First-principles data

* methylated a-SiO2 (SiOCH model) with 2.8 Si-CH3 and 1.4 OH per nm², reaction [C2H3O2]* + MoO2Cl2 → Cl* + [C2H3O2]MoO2Cl at a full inhibitor layer of acetic acid (bound by AcOH + OH* → C2H3O2* + H2O; 0.7 per nm²), 1.45 nm² supercell: HSE06-D3(BJ)//r2SCAN+rVV10 (remark: not checked against measurements; one patch of a glass that a learned potential made; the slab may have a lower form) reaction energy (from the separated reactants to the adsorbed products) -0.54 eV, reaction energy (from the separated reactants to the separated products) 0.27 eV
* amorphous Si2N2O surface terminated with 1.7 NH2, 3.4 OH and 3.4 NH groups per nm², reaction O-H* + HfCp(NMe2)3 → O-Hf(NMe2)3* + CpH (HfCp(NMe2)3 = (cyclopentadienyl)tris(dimethylamido)hafnium), 1.18 nm² supercell: r2SCAN+rVV10 (remark: not checked against measurements; its edge-sharing tetrahedra may be unusually reactive; one patch of a glass that a learned potential made; the slab has a lower form) reaction energy (from the separated reactants to the separated products) -0.66 eV
* reaction MeCpH* → (MeCp)* + H* on Al/Sc-terminated Al3Sc(111), MeCpH: 1-methylcyclopentadiene: rev-vdW-DF2 (remark: not checked against measurements) reaction energy (each species adsorbed separately) -0.81 eV
* H-transfer step from adsorbed CH3N(C)CH3 to the Cu(111) surface, CH3N(C)CH3* → CH3N(C)CH2* + H*: RPBE//rev-vdW-DF2 (remark: not checked against measurements) reaction energy (each species adsorbed separately) 1.23 eV
* surface reaction SiClCH₃* → SiCH₃* + Cl* on the Si-terminated PtSi(011) surface (axes b < a < c): RPBE//rev-vdW-DF2 (remark: not checked against measurements) reaction energy (each species adsorbed separately) -0.48 eV
* the reaction SiH3N(CH3)2* → N(CH3)2* + SiH3* on Si-terminated tetragonal MoSi2(112): rev-vdW-DF2 (remark: not checked against measurements) reaction energy (each species adsorbed separately) -0.49 eV
* reaction Ru(cyclo[C(CHCH3)CHCHCHCH])(EtCp)* → Ru(EtCp)* + cyclo[C(CHCH3)CHCHCHCH]* on Ru(0001): RPBE//rev-vdW-DF2 (remark: this method puts whole depositions too far uphill) reaction energy (each species adsorbed separately) -1.11 eV
* C2H4* decomposition to CH2CH* + H* on the Si termination of C49-TiSi2(021) in the a < c < b cell setting: RPBE//rev-vdW-DF2 (remark: not checked against measurements) reaction energy (each species adsorbed separately) 0.07 eV
* formation of Al(CH3CH(CH2)CH3)(Me-amd)* and CH3CH(CH2)CH3* from the surface-bound amidinate complex Al(CH3CH(CH2)CH3)2(Me-amd) on the Al/Rh-terminated (110) facet of RhAl, Me-amd: N,N'-dimethylacetamidinate: RPBE//rev-vdW-DF2 (remark: this method puts whole depositions too far uphill) reaction energy (each species adsorbed separately) -0.91 eV
* porous organosilicate glass (SiCOH) with two methyl groups to three Si (modelled as Si27C18O45H54), reaction Si-CH3 + HF → Si-F + CH4 of one molecule with one Si-CH3 bond, at one 1.83 Å bond picked as typical, with the attacked Si bonded to 3 O and 1 C, and the leaving C to 3 H and 1 Si at angles of 110°, 110° and 112° to the bond: r2SCAN on r2SCAN+rVV10 geometries (remark: the same calculation in r2SCAN+rVV10 missed its lab check on reaction energies; the glass is a bond-switching model) reaction energy (from the free gas and the empty glass, with the by-product removed to the gas, negative if favourable) -1.65 eV
* the reaction CH3CH2OH* → CH3CH2O* + H* on Co(0001): rev-vdW-DF2 (remark: not checked against measurements) reaction energy (each species adsorbed separately) -0.85 eV
* surface reaction WO(OH)Cl2_ads → WOCl2_ads + OH_ads over W(110): rev-vdW-DF2 (remark: this method puts whole depositions too far uphill) reaction energy (each species adsorbed separately) -0.10 eV
* elementary step CH2CCHCCH* + * → CH2CCH* + CHC* on Al-terminated RuAl(100): rev-vdW-DF2 (remark: not checked against measurements) reaction energy (each species adsorbed separately) 0.59 eV
* elementary step CH3N(CH)CH3* + * → N(CH3)2* + CH* on Al-terminated Al3Ti(110): optB88-vdW//rev-vdW-DF2 (remark: not checked against measurements) reaction energy (each species adsorbed separately) -0.89 eV
* Si(111) with one H bonded to every outermost Si atom, etch step (*Si)Si(OH)3 + OH(g) → *Si• + Si(OH)4(g) (OH• breaking the last Si-Si back bond; once the site has reacted with 2 H2O), 1.15 nm² surface cell: RPBE//r2SCAN+rVV10 (remark: not checked against measurements) reaction energy (from the separated reactants to the separated products) -4.10 eV
* the reaction Ta(C2H5)I4* → Ta(C2H4)I4* + H* on Al-terminated Al3Ta(110): rev-vdW-DF2 (remark: this method puts whole depositions too far uphill) reaction energy (each species adsorbed separately) 0.45 eV
* the reaction SiHCl2* → SiHCl* + Cl* on Ru/Si-terminated CsCl-type RuSi(110): r2SCAN+rVV10//rev-vdW-DF2 (remark: not checked against measurements) reaction energy (each species adsorbed separately) 0.67 eV
* surface reaction Mo(CH2CHCH2)(CO)_ads → Mo(CO)_ads + CH2CHCH2_ads over Mo(110): rev-vdW-DF2 (remark: this method puts whole depositions too far uphill) reaction energy (each species adsorbed separately) 0.24 eV
* the reaction TaH3(Cp)* → TaH3* + (Cp)* on N-terminated ε-TaN(10-11): RPBE//rev-vdW-DF2 (remark: this method puts whole depositions too far uphill) reaction energy (each species adsorbed separately) 1.35 eV
* the reaction AlHI2* → AlI2* + H* on Al/Ir-terminated IrAl(110): RPBE//rev-vdW-DF2 (remark: this method puts whole depositions too far uphill; a bond is so stretched that an adsorbate may be little more than its pieces) reaction energy (each species adsorbed separately) -0.09 eV
* reaction HI* → H* + I* on Al-terminated θ-CuAl2(001) precovered with 13.7 O per nm², surface cell area 1.46 nm²: rev-vdW-DF2 (remark: not checked against measurements; the surface itself rearranges; the layer rearranges into a lower form than its reference; an adsorbed state may be short-lived; the layer has a lower arrangement that the search missed; may include a further rebuilding of the surface) reaction energy (each species adsorbed separately) -2.49 eV
* bare TiN(100), reaction Mo(NtBu)2(NMe2)2 → Mo(NtBu)2(NMe2)* + NMe2* (Mo(NtBu)2(NMe2)2 = bis(tert-butylimido)bis(dimethylamido)molybdenum) at a full inhibitor layer of 3-hexyne (bound by hexyne → C6H9* + ½ H2; 2.8 per nm²), 1.78 nm² cell: optB88-vdW//r2SCAN+rVV10 (remark: not checked against measurements; a product has no bond to the surface, and might desorb; other bonds change too; the inhibitors move aside, over an unknown barrier) reaction energy (from the separated reactants to the adsorbed products) 0.20 eV
* amorphous Ta2O5 with 4.7 OH/nm², reaction HfCp(NMe2)3 → Hf(C5H5)(NMe2)2* + NMe2* (HfCp(NMe2)3 = (cyclopentadienyl)tris(dimethylamido)hafnium), 1.27 nm² supercell: r2SCAN+rVV10 (remark: not checked against measurements; one patch of a glass that a learned potential made; the slab has a lower form) reaction energy (from the separated reactants to the adsorbed products) -2.01 eV
* the reaction CH2NH2* → CH2NH* + H* on Si-terminated IrSi(011) (axes b < a < c): r2SCAN+rVV10//rev-vdW-DF2 (remark: not checked against measurements) reaction energy (each species adsorbed separately) 0.07 eV